Within PBEsol, the band of the Si-O stretch of OH bonded to Hf and Si (one mode per cell) at the reacting site before the step O-HfI3* + H2O → O-HfI2(OH)* + HI (earlier: HfI4 binds at O-H and loses I as HI) on alpha-cristobalite SiO2 (101) surface carrying 4.9 × 10¹⁴ single silanols/cm² (1.6 nm² cell) (remark: not checked against measurements; less sure, as it couples to atoms that were held; rough, from few k-points) is found to have an infrared band strength per cell, summed over the two in-plane axes of 440 km/mol.